## PdIrHfSc (space group F-43m, no. 216), (110) slab, 11.5 Å slab
r2SCAN meta-GGA results
N(E) within ~0.2 eV of EF: 0.555 states/eV per atom